Simulation summary

formula, space group, case, method, remark, result
Pd5NiCo2, "P2/m, no. 10", -, mBEEF, doubtful: it includes the strain energy of another functional's geometry, mixing enthalpy with respect to R-3m CoNi3 and R-3m CoPd3 1.455 meV/atom
GaV5B2, "I4/mcm, no. 140", "neutral interstitial H, 32-atom cell, from the pure elements", HSE06, doubtful: it includes the strain energy of another functional's geometry, formation energy E_f -1.1 eV